{"formula": "TS of the protolysis Ti(CH3O)2Br2(g) + CH3OH(g) → Ti(CH3O)3Br(g) + HBr(g)", "case": "singlet path", "xc": "ωB97X-D3(BJ)", "incipient H–Br bond distance [Å]": 1.67, "forming-bond H-Br Mayer BO": 0.60}